DFT results

When ZnPdYGe$_2$ in I$\bar{4}$m2 is calculated with DFT (r2SCAN), the reflectance (450 nm) is 50 %, the reflectance (550 nm) is 47 %, the reflectance (633 nm) is 51 % and the reflectance (650 nm) is 51 %.